Computed values

We ran PET-OMat-S (machine-learned potential) on Sr2Zn3InGe4 [P-4m2] and found that its elastic constant C44 is 28.53 GPa and its Poisson's ratio (Hill average) is 0.325.
We ran HSE06 on a (100)-oriented surface of Cd2Hg2ZnTe5 [I-4m2] (6.8 Å slab) and found that its electron affinity is 3.75 eV.
We ran r2SCAN+rVV10 on a (10-10)-oriented surface of Zr3RhNi2Ga3 [P-62m] (12.0 Å slab) and found that its work function is 4.07 eV.
When Ta substituting for V in Rb2VCl5Br [I4mm] (1 in 4) is calculated with HSE06, the density of states within about 0.4 eV of the Fermi level is 0.002 states/eV per atom, the net spin moment of the cell is 4 μB and the largest spin moment on one atom is 1.844 μB.
We ran PET-OMAD-S (machine-learned potential) on Hf2Nb2CN2 [Imm2] (remark: without LO-TO splitting) and found that its top optical phonon is 654 cm⁻¹.
We ran HSE06 on a (100)-oriented surface of LaPdMnGe2 [I-4m2] (8.5 Å slab) and found that its calculated band gap is 0.00 eV.
We ran r²SCAN on a P_S center (site 3 of 4) in niobium disulfide [P-6m2] (1 out of 24) (remark: doubtful: it includes the strain energy of another functional's geometry) and found that its substitution energy is 1.99 eV.
We ran BEEF-vdW on a (10-10)-oriented surface of Pd3Au3Ag [P6_3/m] (12.9 Å slab) and found that its work function is 5.21 eV.
When a (311)-oriented surface of nickel digermanide [Fm-3m] (8.5 Å slab) is calculated with PBEsol, the density of states within about 0.2 eV of the Fermi level is 0.398 states/eV per atom.
When the (110) surface of Mn4Co3Ni [P4/mmm] (4.0 Å film) is calculated with r²SCAN, the work function is 3.88 eV.
We ran HSE06 on a (100)-oriented surface of HfTiNiSi2 [I-4m2] (9.5 Å slab) and found that its calculated band gap is 0.00 eV.
When a Nb_Ti center in Ti2IrRhNi2Al2 [P-4m2] (1 out of 8) is calculated with PET-OMat-S (machine-learned potential), the substitution energy is 1.07 eV.